Simulation summary

- hydroxylated monoclinic HfO2(001), with 7.6 bridging OH per nm², then modified (OH replaced by Cl: 0.9 per nm²), recoil ejection of Cl from the surface, individual trajectory of chlorine recoiling perpendicularly outward from the very top of the slab, initial kinetic energy 6.525 eV, 2 Cl–Hf bonds to the surface, 0 K, 1.06 nm² cell: r2SCAN molecular dynamics perpendicular kinetic energy E_⊥ of Cl at 8.8 fs 5.96 eV, perpendicular kinetic energy E_⊥ of Cl at 17.8 fs 5.06 eV, perpendicular kinetic energy E_⊥ of Cl at 28.3 fs 4.21 eV, perpendicular kinetic energy E_⊥ of Cl at 38.8 fs 3.60 eV, perpendicular kinetic energy E_⊥ of Cl at 50.8 fs 3.11 eV, perpendicular kinetic energy E_⊥ of Cl at 62.8 fs 2.77 eV